Simulation summary

K4NpO2(SO4)2Cl (space group P2/c) was studied in r2SCAN+U, where its mean K Bader volume equals 20.6 Å3, its mean Np Bader volume equals 15.8 Å3, its mean S Bader volume equals 3.5 Å3, its mean Cl Bader volume equals 40.4 Å3 and its mean O Bader volume equals 16.9 Å3.
ThAu (space group Cmcm) was studied in DFT-r2SCAN, where its 6d orbital population per Th atom (occupied states) equals 2.9, its occupied Th 6d band center relative to the Fermi level equals -2.37 eV, its 5f orbital population per Th atom (occupied states) equals 0.5, its occupied Th 5f band center relative to the Fermi level equals -1.97 eV, its 5d orbital population per Au atom (occupied states) equals 9.4 and its occupied Au 5d band center relative to the Fermi level equals -5.42 eV.
LiSrInAs2 (space group C2/m) was studied in r2SCAN+rVV10, where its enthalpy of formation equals -0.86 eV/atom.
Within r2SCAN+rVV10, LiTl2PS4 (space group Fddd) is found to have a hole DOS mass m_dh of 2.5 m_0, an effective density of states for holes at T = 300 K of 9.9e+19 per cm³ and an energy spacing of the two uppermost valence bands of 0.00 eV.
Within r2SCAN+rVV10, C12H8Br2O (space group Ccc2) is found to have an enthalpy of formation of -0.03 eV/atom.
TiS3 (space group Cmcm) was studied in r2SCAN+rVV10, where its dE_g/dP equals -18.4 meV/GPa, its calculated ∂E_g/∂(ln V) equals 0.67 eV, its calculated change in the smallest direct energy gap per unit volumetric strain equals 0.67 eV and its modulus of hydrostatic compression equals 36.6 GPa.
Within DFT-r2SCAN, Ba5SrAu4 (space group C2/m) is found to have a second-order elastic constant C46 of -1.5 GPa.
Within DFT-r2SCAN, LaIrAsF (space group P4/nmm) is found to have a 5d orbital population per La atom (occupied states) of 1.6, an occupied La 5d band center relative to the Fermi level of -3.66 eV, a 4f orbital population per La atom (occupied states) of 0.2, an occupied La 4f band center relative to the Fermi level of -2.60 eV, a 5d orbital population per Ir atom (occupied states) of 7.8 and an occupied Ir 5d band center relative to the Fermi level of -3.60 eV.